Simulation summary

the gas-phase reaction Al(MeCp)(CH3)2 → AlH(CH3)2 + cyclo[C(CH2)CHCHCHCH] was studied in r2SCAN-D4//PBE0-D3(BJ) (remark: the same calculation in ωB97M-V missed its lab check), where its enthalpy of reaction at 298 K equals 200.8 kJ/mol.
Within r2SCAN on HSE06 geometries, the C_O-N_O complex in baddeleyite-type hafnium oxide (charge +2, spin 1/2, on the O site with 3 Hf at a mean 2.08 Å and the O site with 3 Hf at a mean 2.08 Å, about C1 symmetry, nucleus: O with 4 Hf at 2.11 to 2.32 Å, 3.52 Å from the atom with the most spin) is found to have an e²qQ/h for ¹⁷O of -0.71 MHz and a spin density integrated over the atom's Voronoi cell of 0.012 electrons.
Within r2SCAN+rVV10, initially bare Ir(111), after adsorbing 3.9 F per nm² (0.76 nm² cell) (remark: from a provisional projection) is found to have an arithmetic mean of the F-Ir ICOHP over added F atoms bonded to 1 Ir of -4.01 eV and an ICOBI bond index of the F–Ir bonds, averaged over added F with Ir coordination number 1 of 0.46.
Within HSE06 (relaxed in HSE06), oxygen vacancy in amorphous In–Ga–Zn–O (In:Ga:Zn = 3:2:1) (averaged across samples, E_F at the CBM, relative to half the O₂ energy) (remark: a learned potential made the glass; not checked against measurements) is found to have a sum of the lowest formation energy and the long-range migration barrier, charge +2 of 3.39 eV.
One Ne atom in SiO₂ glass with six Si atoms per OH group (represented by Si₃₆O₇₅H₆) (most favorable site in one cell, center to nearest glass atom 2.92 Å before insertion, shortest contact after insertion 2.94 Å for Ne–O, no thermal motion) was studied in r2SCAN+rVV10 (remark: the glass is a bond-switching model), where its highest harmonic eigenfrequency of the guest with the glass immobilised equals 90 cm-1, its harmonic vibrational frequency of the guest's 2nd highest mode with the glass atoms frozen equals 60 cm-1 and its harmonic vibrational frequency of the guest's 3rd highest mode with the glass atoms frozen equals 50 cm-1.
Mo(CO)6 adsorbed on methylated amorphous SiO₂ with 2.8 Si-CH₃/nm² and 1.4 OH/nm² (model of SiOCH) (slab cell with a surface area of 1.45 nm²) was studied in ωB97M-V//r2SCAN+rVV10 (remark: not checked against measurements; one patch of a glass that a learned potential made; the slab may have a lower form), where its molecular adsorption energy (negative if bound) equals -0.63 eV.
Within RPBE-D3//r2SCAN+rVV10, SiHMe3 adsorbed on bare monoclinic ZrO2(-111) (coverage 0.75 per nm², reacted: split into SiC3H9 (on O) and H (on Zr), 1 Si-H bond opened) (remark: not checked against measurements; other products may be lower) is found to have a reactive adsorption energy E_ads vs. gas-phase adsorbate (more negative = stronger binding) of -1.07 eV.
Within optB88-vdW//rev-vdW-DF2, Mo(NH₃)Cl* → MoCl* + NH₃* on the Mo/N-terminated β-Mo₂N(001) surface (remark: the same calculation in rev-vdW-DF2 missed its lab check) is found to have a barrier height from the adsorbed reactant to the transition state of 0.85 eV.
One impact of a neutral 25 eV He atom on clean W(100) surface (incident along the normal, on a line that passes 0.19 Å from W 1.5 Å below the top and 0.21 Å from W 4.7 Å below the top, slab at 0 K, depths below the host's highest atom, negative above it) was studied in r2SCAN molecular dynamics (remark: one trajectory, not a mean), where its instantaneous separation r between the projectile and its nearest neighbour at 11.1 fs equals 1.01 Å, its instantaneous separation r between the projectile and its nearest neighbour at 13.7 fs equals 1.51 Å, its instantaneous separation r between the projectile and its nearest neighbour at 17.8 fs equals 2.01 Å, its instantaneous separation r between the projectile and its nearest neighbour at 19.8 fs equals 2.27 Å, its instantaneous separation r between the projectile and its nearest neighbour at 21.8 fs equals 2.67 Å and its instantaneous separation r between the projectile and its nearest neighbour at 25.6 fs equals 3.69 Å.
Within RPBE//r2SCAN+rVV10, N adsorbed on clean Cu(110), coverage 11.2 nm⁻² (A = 0.72 nm² per surface cell) (remark: a rebuilt layer, which a real surface needn't reach; r2SCAN+rVV10 missed its lab check on level shifts) is found to have a work function of 4.53 eV and a modification-induced work function change, ΔΦ of 0.24 eV.
Within DFT-HSE06, the point defect V_Si in β-silicon nitride (charge -3, spin 1/2, about Cs symmetry, nucleus: Si with 4 N at 1.65 to 1.78 Å, part of the defect, 1.65 Å from the atom with the most spin) (remark: the isotropic part lacks core polarization) is found to have an eigenvalue of A(²⁹Si) closest to zero of 26.2 MHz, a middle principal silicon-29 HFC value by magnitude of 32.1 MHz and a ²⁹Si A-tensor eigenvalue of greatest magnitude of 32.4 MHz.
InGaZnO4 (R3m) with Zr on 4% of the Ga sites (4.9×10²⁰ cm⁻³) (crystal with Ga and Zn in separate layers, periodic array of neutral dopants, at the undoped r2SCAN lattice, no spin-orbit coupling) was studied in TASK on r2SCAN geometries (remark: not checked against measurements), where its free electrons per dopant equals 1.
Within scalar-relativistic LDA, an isolated pair of neutral Ba and Hf atoms (lowest electronic state found, relative to the separate atoms) (remark: not checked against measurements) is found to have an interaction energy at a separation of 0.4 Å of 8497.2 eV, an interaction energy at a separation of 0.45 Å of 5858.5 eV, an interaction energy at a separation of 0.5 Å of 4176.8 eV, an interaction energy at a separation of 0.6 Å of 2274.2 eV, an interaction energy at a separation of 0.7 Å of 1295.0 eV and an interaction energy at a separation of 0.8 Å of 765.8 eV.
the reaction Sc(cyclo[CCHCHCHCH])Cp2* → ScCp2* + cyclo[CCHCHCHCH]* on Al/Sc-terminated Al3Sc(111) was studied in r2SCAN+rVV10//rev-vdW-DF2 (remark: this method puts whole depositions too far uphill; the surface itself rearranges), where its reaction energy at infinite separation of the adsorbed species equals 0.15 eV.
the gas-phase reaction SiF3N(CH3)2 → SiF3N(CH2)(CH3) + H was studied in PBE0-D3(BJ) (remark: not checked against measurements), where its enthalpy of reaction at 298 K equals 378.3 kJ/mol and its ΔrS at 298 K, 1 bar equals 130 J/(mol K).
Within r2SCAN + T-matrix and Boltzmann transport, the point defect As_N in gallium nitride (neutral defects, 1 × 10²⁰ cm⁻³, directionally averaged) (remark: this method missed its lab check) is found to have a phonon thermal conductivity at 300 K with mean free paths limited to 20 nm by boundary scattering of 16.6 W/(m K), a phonon thermal conductivity at 300 K with mean free paths limited to 100 nm by boundary scattering of 37.0 W/(m K) and a phonon thermal conductivity at 300 K with mean free paths limited to 1000 nm by boundary scattering of 71.7 W/(m K).
Ruthenium diffusion via vacancies in Ti₂CN (space group I4₁/amd, No. 141) (atomically ordered alloy, impurity substituting for titanium and paired with a vacant titanium site) was studied in PBEsol on r2SCAN geometries (remark: not checked against measurements), where its vacancy–solute binding energy, positive for attraction equals 0.30 eV.
The reaction Si-F + HCl → Si-Cl + HF of one molecule with one Si-F bond in Si₃₆F₈O₆₈ model of FSG (SiOF) containing 7 atom % F (evaluated at one typical 1.58 Å bond, with the attacked Si centre forming one Si–F bond (1.58 Å) and three Si–O bonds (1.60, 1.60, 1.62 Å), and the displaced F linked to 1 Si) was studied in transition-state theory on r2SCAN+rVV10 (remark: not checked against measurements; the glass is a bond-switching model; may be several orders of magnitude too high; no tunnelling or back reaction), where its log10 of the reaction rate constant k in s⁻¹ at 25 °C, starting from the molecular precursor state beside the bond equals -22.0 and its lg r at 25 °C (reaction frequency r per bond in s⁻¹, gas uptake equilibrated at 1 bar) equals -22.1.
Within PBEsol on HSE06 geometries, the point defect Fe_Ga in IGZO (space group P2/m, No. 10) (Ga and Zn ordered in rows, charge 0, spin 5/2, about Cs symmetry, nucleus: Fe with 5 O at 1.89 to 2.17 Å, part of the defect and with the most spin) is found to have a spin density integrated over the atom's Voronoi cell of 3.975 electrons.
The reaction Sr(Me2amd)* + F* + H(Me2amd)(g) → Sr(Me2amd)2* + HF(g) (Me2amd = N,N'-dimethylacetamidinate) at a top Sr atom (originally bonded to 7 F) on SrF₂(111) facet (A = 1.29 nm² per surface cell) was studied in ωB97M-V//r2SCAN+rVV10 (remark: not checked against measurements), where its reaction energy for uptake of the ligand equals 1.24 eV.
Hf(NO3)4 adsorbed on a full inhibitor layer of acetic acid (bound by AcOH → C2H3O2* + ½ H2; 7.6 per nm²), less one molecule per cell, on clean Ru(0001) surface (slab cell with a surface area of 1.57 nm²) was studied in optB88-vdW//r2SCAN+rVV10 (remark: not checked against measurements; the adsorbed precursor has a lower state, perhaps behind a barrier; the adsorbed precursor is ionized, so this holds only at about one per cell), where its molecular adsorption energy (negative if bound) equals -1.02 eV.
N on Al's site in wurtzite AlN (space group P63mc) (charge +1, spin 1/2, about Cs symmetry, nucleus: Al with 4 N at 1.86 to 1.98 Å, 2.85 Å from the atom with the most spin, mean of 2 alike) was studied in DFT-HSE06, where its quadrupole coupling constant C_Q(²⁷Al) equals 7.96 MHz, its quadrupole asymmetry parameter equals 0.55, its spin density integrated over the atom's Voronoi cell equals 0.007 electrons, its s-orbital spin population in the atom's PAW sphere equals 0.001 electrons, its atomic p spin population ρ_p (PAW sphere) equals 0.002 electrons and its N_d↑ − N_d↓ in the atom's PAW sphere equals 0.001 electrons.
Within RPBE//rev-vdW-DF2, the reaction Si2H6* → SiH3SiH2* + H* on Mo(110) precovered with 10.7 O per nm² (1.12 nm² cell) (remark: the layer rearranges into a higher form than its reference, and a lower one may exist; an adsorbate has partly split; an adsorbed state may be short-lived; it may split as it lands; the layer has a lower arrangement that the search missed; the barrier may be too low, as DFT didn't follow the whole path; the reactant is unbound in this method, so this means little) is found to have a barrier height from the adsorbed reactant to the transition state of 0.38 eV.
Within LAK on r2SCAN geometries, an In atom (bonded to 6 O at 2.06 to 2.28 Å) in amorphous In-Ga-Zn oxide (In:Ga:Zn = 3:1:2) (defect-free, quenched sample 2) (remark: such values missed their lab check, which had only other elements; a learned potential made the glass) is found to have a ¹¹⁵In C_Q of 183 MHz.